{"compound": "atomic H adsorbed on Mo(321) precovered with 1.2 PhEt per nm²", "system": "1.67 nm² cell, PhEt: ethylbenzene", "method": "rev-vdW-DF2", "nearest-neighbour H_ads–Mo_surf distance [Å]": 1.91}